Task: estimate the DFT (r2SCAN) result for the point defect N_O (next to 3 Mg and 2 Zn) in ordered Mg0.5Zn0.5O (space group #187) (25% N-doped) (remark: doubtful).
Answer: largest spin moment on one atom 0.424 μB

Task: estimate the DFT-PBE result for a (111)-oriented slab of FeNi3 (thickness ~8 Å, Pt replacing the outermost Ni atoms).
Answer: largest spin moment on one atom 2.961 μB

Q: What does DFT (LDA) give for the point defect Ga_Si in Zn2SiO4 phase II (site fraction 1/4)?
A: The largest spin moment on one atom is 0.138 μB.

Q: What does DFT-PBE give for ErP (space group Fm-3m)?
A: The largest spin moment on one atom is 2.706 μB.
In experiments on ErP (Fm-3m), the ordered moment is 5.7 μB (for Er).